Q: What does r²SCAN give for cubic Sr2HfSnO6 [Fm-3m] (remark: doubtful)?
A: The ⟨d⟩ from the Hf site to its 6 NNs is 2.045 Å.